Simulation summary

Within HSE, ordered Hf<sub>0.25</sub>Ti<sub>0.75</sub>O<sub>2</sub> (Cmmm, #65) is found to have a theoretical minimum vertical band gap of 3.619 eV.
ordered Cd<sub>0.5</sub>Zn<sub>0.5</sub>Te (P-4m2, #115) was studied in PBE0, where its theoretical minimum vertical band gap equals 2.430 eV.
Sn2GeSiO8 (Cmmm) (+0.75% uniaxial strain along [010]) was studied in HSE06@PBE, where its theoretical minimum vertical band gap equals 3.235 eV.
MgSnC2N4 (C2/m) was studied in GGA-PBE, where its theoretical minimum vertical band gap equals 1.123 eV.
CO<sub>2</sub> (P6<sub>3</sub>/mmc, #194) was studied in HSE, where its theoretical minimum vertical band gap equals 5.879 eV.
HfZrS3Se (P3m1) (+2.4% biaxial strain in the (0001) plane) was studied in HSE06@PBE, where its theoretical minimum vertical band gap equals 2.373 eV.
Within WC, a freestanding sheet of ordered AlSe<sub>0.5</sub>S<sub>0.5</sub> (fixed Ga<sub>2</sub>SeS cell) is found to have a theoretical minimum vertical band gap of 2.590 eV.
Within LDA, TiSiC<sub>2</sub> (P3m1, #156) is found to have a theoretical minimum vertical band gap of 0.678 eV.
Within GGA-PBE, NaLaGe<sub>2</sub>O<sub>6</sub> (I-42m, #121) (fixed NaLaSn<sub>2</sub>O<sub>6</sub> cell) is found to have a theoretical minimum vertical band gap of 0.163 eV.
YAuS<sub>2</sub>O<sub>8</sub> (Amm2, #38) was studied in SCAN, where its theoretical minimum vertical band gap equals 3.041 eV.
Within r²SCAN, HfTiC2O8 (I-4m2) (at 1.5 GPa) is found to have a theoretical minimum vertical band gap of 2.722 eV.
Within GW (G₀W₀@PBE), cubic SrTiO<sub>3</sub> (-3% biaxial (111) strain at constant perpendicular cell length) is found to have a theoretical minimum vertical band gap of 3.670 eV. As measured, unstrained SrTiO3 (cubic perovskite, Pm-3m) has a smallest direct gap of 3.75 eV.